r2SCAN ΔSCF gives a Zn atom (neighbours O at 1.91, 2.03 and 2.05 Å; H at 1.67 Å; nearest metal Zn at 2.84 Å; 1.67 Å from the defect) at interstitial H (charge -1; as H on metal; nearest metals Zn at 1.7 Å, In at 2.1 Å, In at 3.0 Å, Zn at 3.3 Å and In at 3.9 Å) in amorphous oxide of In and Zn in the atomic ratio 2:1 (remark: not checked against measurements; a learned potential made the glass; usually not the lowest form at this charge; without the cell's charged background, about 0.2 eV higher per unit of positive charge) a core-level Zn 2p binding-energy shift (relative to its element's mean in the defect-free film) of -0.05 eV.